Compound	Symmetry	System	Functional	Atomic volume [Å³/atom]
BeCd₂Te₃	P3m1, #156	-1.2% equibiaxial strain in (0001)	PBEsol	30